DFT results

Crystal  Space group  Theory  Theoretical band-gap energy (incl. SOC) [eV]
TaPtSe5  Cmcm  HSE  0.00